Calculated properties

HSE run on tetragonal NiSi3P4 in I-42m, tetragonal, (1 1 0) slab, outermost layer NiSiP2, subsurface Si2P2, from the bulk band edges finished: electron affinity = 4.8 eV
HSE run on orthorhombic ordered Sc0.5Al0.5N in Pmc21, orthorhombic, (0 1 0) slab, outermost layer ScN, subsurface Al, from the bulk band edges finished: electron affinity = 0.1 eV
r2SCAN+rVV10 run on tetragonal ordered Ga0.5Al0.5Sb in P-4m2, tetragonal, (1 1 2) slab, outermost layer GaAlSb2, subsurface GaAlSb2, from the bulk band edges finished: electron affinity = 4.1 eV
HSE run on AgMgNiF6 in C2/c, (001) surface, ending in half a plane of Ag over 3 F, from the bulk band edges finished: electron affinity = 6.7 eV
r2SCAN+rVV10 run on tetragonal AgCd2AlTe4 in I-42m, tetragonal, (0 0 1) slab, outermost layer a half layer of Cd, subsurface 2 Te, from the bulk band edges finished: electron affinity = 3.9 eV
HSE run on Ba3SrTa2O9 in P-3m1, (0001) surface, ending in half a plane of Sr over Ba, from the bulk band edges finished: electron affinity = -1.5 eV
HSE run on Ca2MnO4 in I4/mmm, (101) surface, ending in MnO over O, from the bulk band edges finished: electron affinity = 3.6 eV
HSE run on triclinic C26H28CdN4O8 in P-1, triclinic, (-1 1 1) slab, outermost layer H, subsurface H (out of C3H), C, HO (out of H2O2N), H (out of CH3), CH2 (out of CH3), H, HO, HON (out of H2O2N), CH, H, CH2, 3 C (out of C3H), N, C3H and 3 C, from the bulk band edges finished: electron affinity = 2.0 eV